Calculated properties

low-density amorphous InGaZnO4 (5.53 g/cm³), O atom (neighbours Ga at 1.90 Å (which has 4 O), Ga at 1.95 Å (4 O), Ga at 1.98 Å (4 O); 2.73 Å from the defect) at an O vacancy holding one H (charge -1; as H on metal; the missing O was bonded to 1 Ga and 3 Zn; nearest metals Zn at 2.0 Å, Ga at 2.2 Å, Zn at 2.5 Å, Zn at 2.5 Å and Zn at 2.7 Å) / r²SCAN (remark: not checked against measurements; a learned potential made the glass; it may ionize in a larger cell; metals trap two of the electrons, and in HSE06 such forms are almost never as stable as charge +1; without the cell's charged background, about 0.2 eV higher per unit of positive charge; with the core hole its sign may differ) / O 1s binding energy shift in the initial-state approximation, relative to the O mean in the pristine film: 0.67 eV / initial-state O 1s core-level binding energy shift relative to the same atom in the defect-free structure: 0.79 eV